Simulation summary

PtPa3 (P4_2/mcm) by DFT-r2SCAN => mass density 15.83 g/cc, atomization energy per atom 6.40 eV/atom, DOS at EF 1.772 per eV per atom
CdMgS2 (I-42d) by DFT-HSE06 => magnetization M 0.00 Bohr magnetons per atom
Al6Rb7Si6 (Fmmm) by DFT-PBEsol => modulus of rigidity 4 GPa, Young's modulus of elasticity 10 GPa
sodium indate (R-3m) by DFT-r2SCAN => mass density 5.70 g/cc, ΔE vs. competing phases -171 meV atom⁻¹, atomization energy per atom 4.17 eV/atom
Zr2S(101) surface (Pnma) by r2SCAN+rVV10 => specific surface energy 1.69 J/m²
ZrSc2O4 (Cmcm) by DFT-r2SCAN => atomic volume 11.4 Å^3/atom
Al2K2Sb2O9(10-12) surface (P-3c1) by DFT-r2SCAN => specific surface energy 0.56 J/m²
CuAg23S8Br8 (Cm) by r2SCANh => calculated Eg (direct) 1.70 eV, calculated fundamental gap including spin–orbit effects 1.48 eV, mass density 6.45 g/cc, ΔE vs. competing phases 15 meV atom⁻¹
NbTaC2 (P4/nmm) by DFT-r2SCAN => calculated band-gap energy 0.00 eV
ZrCeSr2O6 (R3) by DFT-r2SCAN => magnetization M 0.00 Bohr magnetons per atom
ZrCu4Cd (F-43m), face: (1 0 0) by a learned potential, on slabs that it relaxed and DFT didn't => area-weighted surface energy of the Wulff shape (MLIP-relaxed slabs, no DFT relaxation) 1.96 J/m², percentage area of the dominant form in the equilibrium habit, from slabs optimised with a machine-learned interatomic potential and not DFT 38 %, Wulff shape flatness (MLIP-relaxed slabs, no DFT relaxation) 1, equilibrium morphology elongation (slabs optimised with an ML potential, not with DFT) 1, equilibrium morphology sphericity (slabs optimised by ML potential, not by DFT) 0.98, A({100})/A_total in the Wulff construction (slabs relaxed by MLIP only, not DFT) 2 %
Pd4Rh2Co3 (I4/mmm) by DFT-r2SCAN => largest atom-resolved magnetic moment 2.30 Bohr magnetons, μ0M 0.91 T, absolute DOS spin polarization at EF 55 %, energy gain of the FM state over the most stable alternative spin configuration 10 meV per magnetic atom